{"compound": "cubic Cs2CdNiF6", "space_group": "Fm-3m", "system": "Ga_Cd, 1 of 4 replaced", "method": "PBEsol+U", "remark": "not the ground state; doubtful: the moment doesn't fit the electron count, so bands are partly filled on this k-mesh", "cell spin magnetic moment [μB]": 7.25, "largest single-site spin moment (m_max) [μB]": 1.787}
{"compound": "trigonal NbMoSi2C4", "space_group": "P3m1", "system": "Sb_Si (site 1 of 2), 1 of 8 replaced", "method": "HSE", "remark": "doubtful: the cell isn't fully relaxed", "density of states within about 0.4 eV of the Fermi energy [states/eV per atom]": 0.347}
{"compound": "rhombohedral Ba8Pd3P", "space_group": "R-3m", "system": "As_P, 1 of 4 replaced", "method": "HSE", "substitutional energy [eV]": -0.1}
{"compound": "orthorhombic LaRhNiSnSb", "space_group": "Cmme", "method": "rev-vdW-DF2", "density of states within about 0.4 eV of the Fermi energy [states/eV per atom]": 0.587}
{"compound": "orthorhombic Pd4Ag(001) surface", "space_group": "Immm", "system": "20.8 Å thick", "method": "HISS", "calculated VBM–CBM gap [eV]": 0.0}
{"compound": "Mg2LaAs2", "space_group": "P-3m1", "system": "(11-20) surface, 10.9 Å film", "method": "GGA-PBEsol", "density of states within about 0.2 eV of the Fermi energy [states/eV per atom]": 0.411}
{"compound": "orthorhombic CaCuO2", "space_group": "Cmmm", "method": "r²SCAN", "a-axis length [Å]": 6.711, "lattice constant b [Å]": 9.234, "c-axis lattice parameter [Å]": 3.101, "density [g/cm^3]": 4.688, "average nearest-neighbour interatomic distance [Å]": 2.018, "average bond length from Cu to its 2 closest atoms [Å]": 1.914}
{"compound": "hexagonal BaGaBO3F2", "space_group": "P6_3/m", "system": "Cd_Ga, 1 of 6 replaced", "method": "OFR2", "cell spin magnetic moment [μB]": 1, "largest single-site spin moment (m_max) [μB]": 0.170}